DFT results

| formula | space group | system | theory | remark | result |
|---|---|---|---|---|---|
| K2TiHF7 | P21/m | holes | r²SCAN with spin–orbit coupling | The holes are so heavy that they may hop rather than move in bands, which the calculation assumes | peak τ-scaled power factor σS²/τ at 300 K 7.8 ×10¹⁰ W/(m K² s); peak τ-scaled power factor σS²/τ at 600 K 5.8 ×10¹⁰ W/(m K² s); peak τ-scaled power factor σS²/τ at 900 K 4.5 ×10¹⁰ W/(m K² s) |
| Bi12SnO20 | I23, #197 | - | r2SCAN meta-GGA | - | Kurtz–Perry effective second-harmonic generation coefficient d_KP 2.60 pm/V; largest second-harmonic generation d coefficient for all-parallel polarisations 3.55 pm/V; refractive index n 2.392; nonlinear optical Miller delta δ_M 0.025 pm/V |